Calculations on AlMo3 (space group Pm-3n) (Cr3Si-type, (001)[110] shear, other stress components relaxed) with r²SCAN yield a lowest vibrational frequency of a small supercell strained 28% in shear (rigid translations removed, imaginary shown as negative) of 1.50 THz.
With r²SCAN, we obtain for Al3Ir (space group P63/mmc) (Na3As structure, under uniaxial tensile stress along [2-1-10]) a lowest normal-mode frequency of a small supercell at tensile strain ε = 2.5% (centre-of-mass translations omitted, negative for an unstable mode) of 1.67 THz.
Calculations on Al3V (space group I4/mmm) (D0₂₂, [001] uniaxial-stress tension (transverse and shear stresses zero)) with r²SCAN (remark: run without spin, though a magnetic state lies lower at the highest stress) yield a lowest normal-mode frequency of a small supercell at tensile strain ε = 12.5% (centre-of-mass translations omitted, negative for an unstable mode) of 2.77 THz and a lowest normal-mode frequency of a small supercell at tensile strain ε = 15% (centre-of-mass translations omitted, negative for an unstable mode) of 2.18 THz.
Calculations on Rh (space group Fm-3m) (in tension along [211], other stresses relaxed) with r²SCAN (remark: run without spin, though a magnetic state lies lower at the highest stress; past the first instability in r2SCAN) yield a lowest normal-mode frequency of a small supercell at tensile strain ε = 10% (centre-of-mass translations omitted, negative for an unstable mode) of -1.93 THz and a lowest normal-mode frequency of a small supercell at tensile strain ε = 12.5% (centre-of-mass translations omitted, negative for an unstable mode) of -2.59 THz.
With r²SCAN, we obtain for Al3Sc (space group Pm-3m) (L12 structure, equal triaxial tension) (remark: past the first instability in r2SCAN) a minimum phonon frequency over q-points commensurate with a small supercell at an average linear strain of 12% (excluding acoustic modes at Γ, imaginary given as negative) of -1.72 THz.
Calculations on Cu (space group Fm-3m) (under uniaxial tension along [211], all other stress components relaxed) with r²SCAN (remark: past the first instability in r2SCAN) yield a lowest normal-mode frequency of a small supercell at tensile strain ε = 10% (centre-of-mass translations omitted, negative for an unstable mode) of 1.51 THz and a lowest normal-mode frequency of a small supercell at tensile strain ε = 15% (centre-of-mass translations omitted, negative for an unstable mode) of -1.35 THz.
With r2SCAN+rVV10, we obtain for BN (space group P63/mmc) (layered hexagonal structure, in shear on (0001) along [1-100], other stresses relaxed) a lowest vibrational frequency of a small supercell strained 7% in shear (rigid translations removed, imaginary shown as negative) of 1.31 THz.
Calculations on S2W (space group P63/mmc) (2H, uniaxial tensile stress along [2-1-10]) with r2SCAN+rVV10 (remark: the structure may change to another form before the highest stress) yield a lowest normal-mode frequency of a small supercell at tensile strain ε = 17.8% (centre-of-mass translations omitted, negative for an unstable mode) of 0.50 THz.
With r²SCAN, we obtain for AlSb (space group F-43m) (sheared along [11-2] on (111), cell otherwise free to relax) a lowest vibrational frequency of a small supercell strained 28% in shear (rigid translations removed, imaginary shown as negative) of 1.58 THz.
Calculations on CW (space group P-6m2) (WC-type phase, uniaxially strained normal to (11-20), no Poisson relaxation) with r²SCAN yield a lowest normal-mode frequency of a small supercell at tensile strain ε = 21% (centre-of-mass translations omitted, negative for an unstable mode) of 2.56 THz.
With r²SCAN, we obtain for BeO (space group P63mc) (hexagonal wurtzite, tensile loading parallel to [0001], cell otherwise free to deform) a lowest normal-mode frequency of a small supercell at tensile strain ε = 8.8% (centre-of-mass translations omitted, negative for an unstable mode) of 6.40 THz.
Calculations on AsIn (space group F-43m) (sheared along [110] on (001), cell otherwise free to relax) with r²SCAN yield a lowest vibrational frequency of a small supercell strained 28% in shear (rigid translations removed, imaginary shown as negative) of 0.61 THz.
With r²SCAN, we obtain for Al3Nb (space group I4/mmm) (D0₂₂ lattice compressed along [100] under uniaxial stress, transverse and shear stresses relaxed) a lowest vibrational frequency of a small supercell strained 8% in compression (rigid translations removed, imaginary shown as negative) of 3.86 THz and a lowest vibrational frequency of a small supercell strained 10% in compression (rigid translations removed, imaginary shown as negative) of 2.78 THz.
Calculations on MoSi2 (space group P6222) (C40 phase, pure shear stress on the (0001) plane in the [01-10] direction) with r²SCAN (remark: treated as a metal, though r2SCAN gives it a small gap) yield a lowest Γ-point optical mode frequency at a shear strain of 21% (imaginary frequencies given as negative) of 3.12 THz.
With r²SCAN, we obtain for Ni3Si (space group Pm-3m) (L12-ordered, fully relaxed [110] tensile test) (remark: past the first instability in r2SCAN) a lowest normal-mode frequency of a small supercell at tensile strain ε = 5% (centre-of-mass translations omitted, negative for an unstable mode) of -1.30 THz and a lowest normal-mode frequency of a small supercell at tensile strain ε = 8.1% (centre-of-mass translations omitted, negative for an unstable mode) of -2.53 THz.
Calculations on Co (space group P63/mmc) (sheared along [-1-123] on (11-22), cell otherwise free to relax) with PBEsol yield a lowest vibrational frequency of a small supercell strained 12.2% in shear (rigid translations removed, imaginary shown as negative) of 1.33 THz.
With r²SCAN, we obtain for O2Si (space group P41212) (tetragonal α-cristobalite, [100] tension, other five stress components relaxed) a lowest normal-mode frequency of a small supercell at tensile strain ε = 36.7% (centre-of-mass translations omitted, negative for an unstable mode) of 2.75 THz.
With r²SCAN, we obtain for Be (space group P63/mmc) (sheared along [-12-10] on (10-10), cell otherwise free to relax) a lowest vibrational frequency of a small supercell strained 14% in shear (rigid translations removed, imaginary shown as negative) of 7.07 THz.
Calculations on Al3Ta (space group I4/mmm) (D0_22, constant P = 4 GPa, tension ∥ [001], other stress components relaxed, stress and strain relative to the hydrostatically compressed cell) with r²SCAN (remark: past the first instability in r2SCAN) yield a lowest normal-mode frequency of a small supercell at tensile strain ε = 17.5% (centre-of-mass translations omitted, negative for an unstable mode) of -1.04 THz, a lowest normal-mode frequency of a small supercell at tensile strain ε = 20% (centre-of-mass translations omitted, negative for an unstable mode) of -1.91 THz and a lowest normal-mode frequency of a small supercell at tensile strain ε = 22.5% (centre-of-mass translations omitted, negative for an unstable mode) of -2.59 THz.
Calculations on AlAs (space group F-43m) (under a constant hydrostatic tension of 2 GPa, in shear on (111) along [11-2], other stresses relaxed, stress and strain counted from the hydrostatic state) with r²SCAN yield a lowest vibrational frequency of a small supercell strained 38.5% in shear (rigid translations removed, imaginary shown as negative) of 2.12 THz.